Computed values

RPBE//rev-vdW-DF2 predicts that HF* + * → F* + H* on Al-terminated Al₃Ti(110), with * a surface site has an activation energy (E_a) relative to the adsorbed reactant state of 0.29 eV and an energy of the activated complex relative to the reactant in the gas phase of 0.16 eV.
r²SCAN+rVV10 gives the band of the twist of NH2 bonded to Hf and Si (one mode per cell) at the reacting site after the step N-H* + Hf(NMe2)4 → N-Hf(NMe2)3* + HNMe2 on β-Si₃N₄(0001) with 6.0 NH₂/nm² and 6.0 NH/nm² (lateral cell size 1.5 nm²) (remark: such values missed their lab check in r2SCAN+rVV10; the product may have lower forms) a harmonic frequency of 943 cm⁻¹.
HSE06 ΔSCF on r²SCAN+rVV10 geometries gives a C atom (in CH3; bonded to 3 H, and to Si of the surface) of reacted GaMe3 (split into C2H6Ga (on Si) and CH3 (on Si)) on clean Si(100)-p(2×2) with buckled dimers (at a coverage of 0.85/nm²) (remark: its lab check passed, but had no case like this; other products may be lower) a C 1s core ionization energy (relative to the vacuum level of the surface with no adsorbate, calibrated using one experimental peak) of 288.85 eV.
PBE0-D3(BJ)//ωB97X-D3(BJ) predicts that the gas-phase ion-pair formation e⁻ + iBu → Me2C=CH2⁺ + H⁻ + e⁻ (parent molecule: isobutyl radical) (remark: not checked against measurements) has a thermochemical onset at 0 K of 9.59 eV.
vdW-DF2 predicts that SiH₄ adsorbed on the bare (111) facet of Ir (coverage 0.98 per nm², reacted: split into SiH (on Ir) and 3 × H (on Ir), 3 Si-H bonds opened) (remark: the same calculation in r2SCAN+rVV10 missed its lab check) has a ΔE_ads, reactive, from the gas phase (exothermic < 0) of -1.78 eV.
LC-ωPBE-D3(BJ)/SMD//B3LYP-D4 predicts that the aqueous cleavage of the Sn-O bond of Sn(OH)3-OSn(OH)3 (a cluster model of SnO2) by OH⁻ (3 further explicit waters, etchant at 1 mol/L, hydrolysis) (remark: this method missed its lab check; the metal has fewer neighbors than in many solids, so may react far more easily than its film; the metal may hold too few waters; ωB97M-V's barriers on metals are below measured ones; forms with a further bridge, which can be much lower, were left out) has a Gibbs free energy barrier at 25 °C (largest rise from the reactants or any preceding minimum) of 43.5 kJ/mol and a lg(k/s⁻¹) per bond from Eyring theory at 25 °C and c(etchant) = 1 mol/L of 5.2.
DD-PBE0 on HSE06 geometries predicts that Ir incorporated on the Ga sublattice in InGaZnO₄ (space group #10) (spin-1/2 centre with charge +1 and pseudo-Cs symmetry, Ga/Zn row-ordered structure) has a net spin magnetization summed over all Ga sites of 0.02 electrons, a net spin magnetization summed over all In sites of 0.00 electrons, a net spin magnetization summed over all Ir sites of 0.65 electrons, a net spin magnetization summed over all O sites of 0.31 electrons and a net spin magnetization summed over all Zn sites of 0.01 electrons.
LAK with a full core hole on r²SCAN geometries gives the mean spectrum of 8 random O atoms in amorphous mixed oxide of indium, gallium and zinc in the atomic proportions 10:1:1 (sample 2, generated by quenching, no defect introduced, smeared by 1 eV, energy axis anchored to the peak position measured for ZnO) (remark: such values missed their lab check; a learned potential made the glass) an E_onset (O K-edge, σ = 0.25 Mb) of 531.42 eV, an intensity-weighted mean energy of the O K-edge absorption (528–548 eV) of 538.18 eV, an E_peak (O K-edge XAS, peak 1 of 2) of 533.6 eV and a position of the 2nd of 2 oxygen K-edge absorption peaks of 537.9 eV.